Calculated properties

* Sr2PdO3 [Immm]: HSE06 minimum direct CB1–CB2 splitting near the CBM (HSE06, up to 5 eV) 2.57 eV
* Ba3In2O6 [#139]: HSE06 minimum direct CB1–CB2 splitting near the CBM (HSE06, up to 5 eV) 1.52 eV
* pyrochlore yttrium dititanate: HSE06 minimum direct CB1–CB2 splitting near the CBM (HSE06, up to 5 eV) 0.00 eV
* Bi2SiO5 [Cmc21]: HSE06 minimum direct CB1–CB2 splitting near the CBM (HSE06, up to 5 eV) 0.40 eV
* Ho3TaO7 [#20]: HSE06 (remark: without spin-orbit coupling) minimum direct CB1–CB2 splitting near the CBM (HSE06, up to 5 eV) 0.16 eV
* zircon-type lutetium orthovanadate [#141]: HSE06 minimum direct CB1–CB2 splitting near the CBM (HSE06, up to 5 eV) 0.60 eV
* MgSiAsP [#24], carriers: electrons: HSE06 minimum direct CB1–CB2 splitting near the CBM (HSE06, up to 5 eV) 1.08 eV
* Bi6TeO12 [#148]: HSE06 minimum direct CB1–CB2 splitting near the CBM (HSE06, up to 5 eV) 0.40 eV